According to r2SCAN, a nearest-neighbor H<sub>i</sub>–V<sub>O</sub> pair in monoclinic hafnium(IV) oxide (charge -1, at a 4-fold site of O, C1 symmetry, local vibrational mode: the 3rd highest of 3) (remark: may lie within the host's longitudinal optical band) has a change in harmonic vibrational frequency on ¹⁸O labelling of one ¹⁶O lying 2.22 Å from the H of the defect of -6.8 cm^-1.